Task: estimate the r2SCAN+U result for Fe₈V₇O₂₄ (No. 146).
Answer: shear modulus 81 GPa and Young's modulus 215 GPa

Task: estimate the DFT (r2SCAN) result for CoSn2Si2 (P-3).
Answer: formation energy -0.1 eV/atom

Task: estimate the DFT (r2SCAN) result for MgTa₂N₄ (No. 9).
Answer: formation energy -1.3 eV/atom

Task: estimate the DFT (r2SCAN) result for Nb2V5Cu3 (P2/m).
Answer: density 7.60 g/cm³, energy above competing phases 73 meV/atom, cohesive energy 4.76 eV/atom and states at Fermi level 0.90 per eV per atom

Task: estimate the r2SCAN+U result for BaNiTiO₄ (No. 1).
Answer: calculated least direct gap 1.13 eV

Task: estimate the diffusion Monte Carlo on cohesion (with LDA's fixed nodes) result for CaBr₂F₈ (No. 124).
Answer: cohesive energy by diffusion Monte Carlo 2.70 eV per atom

Task: estimate the DFT (r2SCAN) result for Sn₅Si (No. 44).
Answer: density 5.30 g/cm³, energy above competing phases 68 meV/atom, cohesive energy 3.43 eV/atom and states at Fermi level 0.00 per eV per atom

Q: What does r2SCAN+U+rVV10 give for Mn₂SnSiO₆ (No. 2)?
A: The largest atomic moment is 4.10 μB, the magnetisation is 0.00 T and the lead of parallel spins over the best other order is -46 meV per magnetic atom.

Q: What does DFT (r2SCAN) give for HfTi₂N₄ (No. 12)?
A: The density is 7.33 g/cm³, the energy above competing phases is 57 meV/atom, the cohesive energy is 6.69 eV/atom and the states at Fermi level is 0.03 per eV per atom.

Task: estimate the DFT (r2SCAN) result for PdSi₃ (No. 119).
Answer: volume 18 Å³/atom

Q: What does DFT (r2SCAN) give for PdSc₂O₄ (No. 14)?
A: The net magnetic moment is 0.0 μB/atom.

Task: estimate the r2SCAN+rVV10 result for Ba₃Mn₄Zn₄As₄Te₅ (No. 119).
Answer: density 5.55 g/cm³, energy above competing phases 79 meV/atom, cohesive energy 3.45 eV/atom and states at Fermi level 0.09 per eV per atom

Task: estimate the DFT (r2SCAN) result for Ti₄Ta₇Mn (No. 123).
Answer: largest atomic moment 3.63 μB, magnetisation 0.00 T, size of the spin polarisation at Fermi level 0.00 % and lead of parallel spins over the best other order -79 meV per magnetic atom

Q: What does DFT (r2SCAN) give for GdRuO₄ (No. 29)?
A: The shear modulus is 40 GPa and the Young's modulus is 107 GPa.

Q: What does DFT (r2SCAN) give for La₂Be₂GeSi (No. 187)?
A: The largest atomic moment is 0.16 μB, the magnetisation is 0.11 T and the size of the spin polarisation at Fermi level is 30 %.

Task: estimate the r2SCAN+rVV10 result for MgBeS₂ (No. 31).
Answer: volume 16 Å³/atom

Q: What does DFT (r2SCAN) give for MgFeRuSi (No. 216)?
A: The bulk modulus is 160 GPa.

Task: estimate the DFT (r2SCAN) result for NiAlGe2 (P-3m1).
Answer: formation energy -0.3 eV/atom

Task: estimate the DFT (r2SCAN) result for GdSc₃O₆ (No. 166).
Answer: volume 12 Å³/atom

Q: What does G0W0 from HSE06 with spin-orbit coupling give for SnGe (C2/m) (start: HSE06)?
A: The margin of the class by G0W0 is 0.27 eV, the inversion energy by G0W0 (negative if inverted) is -0.27 eV and the lasting inversion energy by G0W0 is -0.27 eV.

Q: What does r2SCAN+DMFT at 600 K with a fixed double counting, paramagnetic give for TiTa₂Co₉ (No. 164) (double counting: fixed, bands: r2scan, kelvin: 600)?
A: The paramagnet's gap by DMFT is 0.0 eV, the mass enhancement by DMFT is 1.41 and the paramagnet's largest lasting local moment along one axis by DMFT is 0.19 μB.

Q: What does DFT (r2SCAN) give for NiPt (No. 166)?
A: The volume is 13 Å³/atom.

Q: What does DFT (r2SCAN) give for nickel(IV) oxide (NiO₂) (No. 136)?
A: The formation energy is -0.8 eV/atom.

Task: estimate the DFT (r2SCAN) result for ScZn₂Ga (No. 8).
Answer: volume 17 Å³/atom